Computed values

orthorhombic O2PbPt (Imma, no. 74) | DFT (r2SCAN) | cell volume per atom 15.4 Å^3/atom
Sr2NpTiO6 (C2/m) | DFT (r2SCAN) | Ti–O nearest-neighbor distance 1.98 angstrom | Np–O nearest-neighbor distance 2.21 angstrom | Sr–O nearest-neighbor distance 2.52 angstrom
SrPt2Si (P6222) | DFT (r2SCAN) | Sr 4d partial density of states at the Fermi level per eV per Sr atom 0.23 | Pt 5d partial density of states at the Fermi level per eV per Pt atom 0.20 | Si 3p partial density of states at the Fermi level per eV per Si atom 0.39
tetragonal LiN2Pa (I4_1/amd, no. 141) | DFT (r2SCAN) | mean atoms-in-molecules (AIM) charge on Li 0.88 e | mean atoms-in-molecules (AIM) charge on Pa 2.56 e | mean atoms-in-molecules (AIM) charge on N -1.72 e
rhombohedral CsLi2P (R-3m, no. 166) | r²SCAN+rVV10 | density of states effective mass for electrons 0.32 m_e | effective density of states in the conduction band at room temperature 4.5e+18 cm⁻³ | energy offset of the second conduction band from the first 2.59 eV | effective mass of holes 0.69 m_e | density-of-states mass m_d* for holes 1.8 m_e | effective density of states in the valence band at room temperature 6e+19 cm⁻³
tetragonal Br2CaFRb (P4/mmm, no. 123) | r²SCAN+rVV10 | E_form -2.73 eV/atom
monoclinic AgHg2InSe4 (Cm, no. 8) | r²SCAN+rVV10 | bulk modulus 45 GPa
cubic CrNi3Se4 (P-43m, no. 215) | DFT (r2SCAN) | normalized volume derivative of the magnetic moment, (V/M)(dM/dV) 1.22 | inverse volume compressibility 48.2 GPa
tetragonal HfP5Y4 (I4/mmm, no. 139) | DFT (r2SCAN) | interband contribution to ε_2 at 0.5 eV 2.4 | interband contribution to ε_2 at 0.75 eV 1.4 | interband contribution to ε_2 at 1 eV 1.8 | interband contribution to ε_2 at 1.25 eV 4.8 | interband contribution to ε_2 at 1.5 eV 8.0 | interband contribution to ε_2 at 2 eV 10
tetragonal Ag6LaZn2 (P4/mmm, no. 123) | DFT (r2SCAN) | unscreened Drude plasma energy 4.81 eV | lowest of the three principal unscreened plasma energies 4.51 eV | ħω of the lowest plasmon 7.99 eV | −ε′/ε″ (633 nm) 1.5 | absorptance averaged over the solar spectrum in the opaque limit 23 % | luminous transmittance of a 10 nm thick film 34 %
monoclinic BaMg3Pb2 (C2/m, no. 12) | DFT (r2SCAN) | DOS at E_F with SOC 0.36 per eV per atom
CuTi2(PO4)3 (R-3c) | r²SCAN + spin-orbit coupling | spin-orbit-induced spin splitting in the valence band 0.00 meV | valence-band spin-splitting strength α_v 0.00 eV Å | CB spin splitting 0.00 meV | spin-splitting coefficient α for conduction electrons 0.00 eV Å
Ca4Cu5O10 (Cmme) | DFT (r2SCAN) | effective mass of holes in the b direction 2.0 m_e | m_h* along a 2.3 m_e
tetragonal Cu9Sn4Sr (I4/mcm, no. 140) | DFT (r2SCAN) | Sr 4d partial density of states at the Fermi level per eV per Sr atom 0.36 | Cu 3d partial density of states at the Fermi level per eV per Cu atom 0.053 | Sn 5s partial density of states at the Fermi level per eV per Sn atom 0.019 | Sn 5p partial density of states at the Fermi level per eV per Sn atom 0.22
Ca2Pt2Ga (Immm) | DFT (r2SCAN) | DOS at E_F with SOC 0.37 per eV per atom
Ta3NbV8 (P3m1) | DFT (r2SCAN) | interband contribution to ε_2 at 0.5 eV 65 | interband contribution to ε_2 at 0.75 eV 55 | interband contribution to ε_2 at 1 eV 50 | interband contribution to ε_2 at 1.25 eV 42 | interband contribution to ε_2 at 1.5 eV 42 | interband contribution to ε_2 at 2 eV 38